monoclinic HfO2 (space group P2_1/c), Hf-site Os (Os_{Hf}), charge 0, spin 1, about C1 symmetry by PBEsol on HSE06 geometries => total spin population on the Hf atoms 0.05 electrons, total spin population on the O atoms 0.55 electrons, total spin population on the Os atoms 1.40 electrons
ZrHfO4 (space group Pc), La–W complex (La_{Zr}–W_{Hf}), polar orthorhombic phase, Hf and Zr in alternate (001) planes, charge -3, spin 1, about C1 symmetry by r2SCAN on HSE06 geometries => total spin population on the Hf atoms 0.08 electrons, total spin population on the La atoms 0.01 electrons, total spin population on the O atoms 0.46 electrons, total spin population on the W atoms 1.46 electrons, total spin population on the Zr atoms -0.01 electrons